Simulation summary

With one-shot HSE06 on r²SCAN+rVV10 orbitals and geometries, we obtain for an isolated slab with 4 metal-atom layers built from bulk ferroelectric Pca21 HfO2 in the (111) orientation (polar c axis, OH⁻ groups added to the positive face and H⁺ ions to the negative face, 1 of each per 45 Å² surface cell) (remark: not checked against measurements; sensitive to the arrangement of H; the k-mesh can miss a band edge) a bulk-based EA of the positively polarized surface of 1.54 eV and an EA (bulk band edge, negative polar face) of 1.11 eV.
With r²SCAN+rVV10, we obtain for a free-standing (110) film of 8 cation layers cut from polar orthorhombic (Pca21) ZrO2 (polar axis c, at -1.5% biaxial strain, bare) (remark: not checked against measurements; the k-mesh can miss a band edge) an average bulk-based EA of the two surfaces of 1.66 eV.
Calculations on an isolated slab with 6 metal-atom layers built from bulk ferroelectric Pca21 Hf0.5Zr0.5O2 in the (100) orientation (polar axis c, Hf and Zr in alternate planes, with 1 × (3 O replaced by 2 N) on each face per 26 Å² cell) with one-shot HSE06 on r²SCAN+rVV10 orbitals and geometries (remark: not checked against measurements; the k-mesh can miss a band edge) yield a bulk-based EA of the positively polarized surface of 2.96 eV and an EA (bulk band edge, negative polar face) of 3.21 eV.